Calculations on a RuAl bicrystal (CsCl structure type) with Al atoms replaced by Ti at its Σ9 (221)[1$\bar{1}$0] symmetric tilt boundary (number of solute atoms per unit GB area = 1.25 nm⁻²) with r²SCAN (remark: the solute's site lies off the boundary plane) yield a shortest Ti-Ru distance of 2.51 Å, a shortest Ti-Al distance of 2.92 Å, a Bader charge of the Ti solute of 1.49 e and an expansion normal to the boundary, relative to the clean one of 0.01 Å.